DFT results

According to PBEsol, V_Sn^{×} (13-fold site) in monoclinic Yb2Au3Sn2 (C2/m) (simulation box of 42 atoms) (remark: doubtful: the average over energy may be far from the value at the Fermi level itself, and can even change the other way) has a density of states within about 0.4 eV of the Fermi energy of 4.069 states/eV per atom.

At the HSE06 level, H_i^{×} in hexagonal Nb4VN5 (P-6m2) (simulation box of 40 atoms) shows a density of states within about 0.4 eV of the Fermi energy of 0.079 states/eV per atom.

According to PBEsol, tetragonal YAlSn2 (P4/mmm) has a density of states within about 0.4 eV of the Fermi energy of 0.460 states/eV per atom.

At the GFN1-xTB (tight binding) level, tetragonal ordered PtSe0.5S0.5 (P4/mmm) shows a density of states within about 0.4 eV of the Fermi energy of 0.641 states/eV per atom and an E_mix (ref. PtS and PtSe, both Fm-3m) of 8.909 meV atom⁻¹.

According to r2SCAN+SOC, a neutral Pt vacancy in PtAl4Si (R-3m) (24-atom cell) has a density of states within about 0.4 eV of the Fermi energy of 0.291 states/eV per atom.

According to PBEsol, V_Fr^{×} in cubic Fr2MoCl6 (Fm-3m) (simulation box of 36 atoms) has a density of states within about 0.4 eV of the Fermi energy of 0.460 states/eV per atom, a spin polarisation near the Fermi level of 98.72 %, a net spin magnetic moment per cell of 7 Bohr magnetons and a max. atomic spin moment ms of 1.230 Bohr magnetons.

At the PBEsol level, trigonal CoNiCuAl2 (P3m1) shows a density of states within about 0.4 eV of the Fermi energy of 0.601 states/eV per atom.

At the PBEsol level, Al_W in β-tungsten diphosphide (sublattice concentration 1/12) shows a density of states within about 0.4 eV of the Fermi energy of 0.220 states/eV per atom.

According to PBEsol, V_C^{×} (site 7 of 8) in triclinic ordered Hf0.625Ti0.375C (P1) (simulation box of 48 atoms) has a density of states within about 0.4 eV of the Fermi energy of 0.199 states/eV per atom.

According to r2SCAN, Zr_Ta (4-fold site) in orthorhombic Ta5B2Ge (Fmmm) (sublattice concentration 1/20) has a density of states within about 0.4 eV of the Fermi energy of 0.358 states/eV per atom.

According to vdW-DF2, V_Al^{×} (10-fold site) in trigonal CoAl6Ge2 (P31m) (simulation box of 27 atoms) has a density of states within about 0.4 eV of the Fermi energy of 0.317 states/eV per atom.

At the LDA level, Zr substituting for Al in Co2AlSi2 (P-3m1) (1 in 9) shows a density of states within about 0.4 eV of the Fermi energy of 0.324 states/eV per atom.

At the HSE06 level, La substituting for Ti in L12 TiIr3 (Pm-3m) (1 in 8) shows a density of states within about 0.4 eV of the Fermi energy of 0.523 states/eV per atom.

According to BLYP, Zn_In in tetragonal PdAu2In (I-4m2) (sublattice concentration 1/8) has a density of states within about 0.4 eV of the Fermi energy of 0.334 states/eV per atom.

At the PBEsol level, Cd substituting for Ag (site 1 of 4) in Ag5Al7 (Pm) (1 in 10) shows a density of states within about 0.4 eV of the Fermi energy of 0.306 states/eV per atom.

At the WC level, cubic LaMnAl3 (Pm-3m) shows a density of states within about 0.4 eV of the Fermi energy of 0.384 states/eV per atom.

At the r2SCAN level, Cd_Pd in tetragonal La2CoPdC (P4/mmm) (sublattice concentration 1/6) shows a density of states within about 0.4 eV of the Fermi energy of 0.520 states/eV per atom.

According to optB88-vdW, monoclinic ordered Ti2Mo0.5W0.5SeTe5 (Cm) has a density of states within about 0.4 eV of the Fermi energy of 0.757 states/eV per atom.

At the PBEsol level, Zr_Ca (next to 10 Cu and 2 Zn) in orthorhombic Ca2Cu3Zn (Fmmm) (sublattice concentration 1/12) shows a density of states within about 0.4 eV of the Fermi energy of 0.545 states/eV per atom.

According to PBEsol, Al substituting for Sn (3-fold site) in Sr3Zn2Sn4 (C2/m) (1 in 12) has a density of states within about 0.4 eV of the Fermi energy of 0.331 states/eV per atom.

According to HSE06, Fe substituting for Pd (11-fold site) in Pd2Si (P31m) (1 in 18) has a density of states within about 0.4 eV of the Fermi energy of 0.160 states/eV per atom, a spin polarisation near the Fermi level of -13.48 %, a net spin magnetic moment per cell of 2.818 Bohr magnetons and a max. atomic spin moment ms of 2.965 Bohr magnetons.

According to PBEsol, orthorhombic BaAgPdZn2 (F222) has a density of states within about 0.4 eV of the Fermi energy of 0.453 states/eV per atom, a Voigt–Reuss–Hill shear modulus of 13.30 GPa, a VRH Young's modulus of 37.19 GPa, a VRH Poisson's ratio of 0.399, a polycrystalline longitudinal sound velocity of 3.232 km s⁻¹ and a transverse sound velocity vt of the polycrystalline aggregate of 1.327 km s⁻¹.

According to r2SCAN, a neutral Mo-on-Ti antisite in TiMoCo6 (P4/mmm) (32-atom cell) has a density of states within about 0.4 eV of the Fermi energy of 0.806 states/eV per atom.

At the r2SCAN+rVV10 level, orthorhombic W4NiIr5Co6 (Cmc2_1) (well-separated dopants) shows a density of states within about 0.4 eV of the Fermi energy of 0.548 states/eV per atom, a spin polarisation near the Fermi level of 9.67 %, a net spin magnetic moment per cell of 12.67 Bohr magnetons and a max. atomic spin moment ms of 1.467 Bohr magnetons.

At the PBEsol level, cubic Ti6Ir7Al16 (Fm-3m) shows a density of states within about 0.4 eV of the Fermi energy of 0.549 states/eV per atom.

According to r2SCAN, rhombohedral SrB2NbO6 (R-3) has a density of states within about 0.4 eV of the Fermi energy of 0.679 states/eV per atom.

According to r2SCAN+SOC, Ni_Pt in trigonal Sc3Ru2Pt (P-3m1) (sublattice concentration 1/6) has a density of states within about 0.4 eV of the Fermi energy of 0.403 states/eV per atom.

At the PBEsol level, trigonal LuPtSn (P31m) shows a density of states within about 0.4 eV of the Fermi energy of 0.361 states/eV per atom.

According to HSE06, Pt substituting for Ir in YIrAsO (P4/nmm) (1 in 8) has a density of states within about 0.4 eV of the Fermi energy of 0.254 states/eV per atom.

According to HSE06, Si_Ge in tetragonal Ca5GaGe2 (I4/mcm) (sublattice concentration 1/8) has a density of states within about 0.4 eV of the Fermi energy of 0.489 states/eV per atom.

At the PBEsol level, hexagonal Y2IrGa3 (P6_3/mmc) shows a density of states within about 0.4 eV of the Fermi energy of 0.553 states/eV per atom.

At the GFN1-xTB (tight binding) level, Cu_Nb in trigonal NbS (niobium monosulfide) (P3m1) (sublattice concentration 1/18) shows a density of states within about 0.4 eV of the Fermi energy of 1.449 states/eV per atom.